DFT-PBEsol run on GaCo2Ge (No. 225) (remark: without LO-TO splitting) finished: highest-frequency Γ mode without LO–TO splitting = 221 cm⁻¹
PET-OMat-S (machine-learned potential) run on Nb2TaVSn4Sb4 (I4mm) (remark: without LO-TO splitting) finished: highest-frequency Γ mode without LO–TO splitting = 248 cm⁻¹